1. HgCd2Se3 (space group R3), Ga replacing Cd (site 2 of 2), 1 in every 8 substituted: LDA calculated HOMO-LUMO gap 0.000 eV
2. CuGe2As3 (space group Cc), Al substituting for Ge (site 1 of 2), 1 in 12: PBEsol calculated HOMO-LUMO gap 0.000 eV
3. chalcopyrite SnCdAs2, Si replacing Sn, 1 in every 10 substituted: PBEsol calculated HOMO-LUMO gap 0.026 eV
4. In2Ga5As6Sb (space group R3m), neutral O interstitial, 42-atom cell: MS-PBEl calculated HOMO-LUMO gap 0.000 eV
5. Sc4Y3N7 (space group I4mm), O replacing N (site 7 of 7), dopant: O, 7.14%: PBEsol calculated HOMO-LUMO gap 0.000 eV
6. PdTi4S8 (space group F-43m), neutral Ti-site vacancy, 52-site supercell: HSE06 calculated HOMO-LUMO gap 0.000 eV
7. GeSi7 (space group Pmn21), In substituting for Ge, 1 in 4: MS-B86bl calculated HOMO-LUMO gap 0.000 eV
8. Ga8PAs4Sb3 (space group R3m), neutral Sb-site vacancy (site 2 of 3), 48-site supercell: HSE06 (remark: doubtful: the moment doesn't fit the electron count, so bands are partly filled on this k-mesh) calculated HOMO-LUMO gap 0.000 eV, net spin magnetic moment per cell 1.5 Bohr magnetons, maximum atom-resolved spin moment 0.159 Bohr magnetons
9. ScSi2NbO8 (space group I-4), neutral F at an interstitial site, 48-site supercell: HSE06 calculated HOMO-LUMO gap 2.015 eV, net spin magnetic moment per cell 1 Bohr magnetons, maximum atom-resolved spin moment 0.560 Bohr magnetons
10. InGa6P7 (space group P1), neutral P vacancy (site 3 of 4), 28-atom cell: DD-r²SCANH calculated HOMO-LUMO gap 0.000 eV
11. AuCoO2 (space group P63/mmc), neutral Co vacancy, 32-atom cell: PBEsol (remark: doubtful: the moment doesn't fit the electron count, so bands are partly filled on this k-mesh) calculated HOMO-LUMO gap 0.000 eV
12. stannite-type ZnCu2GeSe4, Re replacing Cu, 1 in every 8 substituted: BEEF-vdW calculated HOMO-LUMO gap 0.000 eV
13. In2B2PAs3 (space group Cm): vdW-DF-cx calculated HOMO-LUMO gap 0.052 eV
14. MgNiO2 (space group Pmmm), Fe substituting for Ni, 1 in 8: GW (G₀W₀@r²SCAN) calculated HOMO-LUMO gap 2.330 eV
15. FeRuTiGe (space group F-43m), neutral Ge-site vacancy, 32-site supercell: SOGGA (remark: doubtful: the moment doesn't fit the electron count, so bands are partly filled on this k-mesh) calculated HOMO-LUMO gap 0.000 eV
16. Cu3N (space group Pm-3m), P replacing Cu, 1 in every 24 substituted: LDA calculated HOMO-LUMO gap 0.000 eV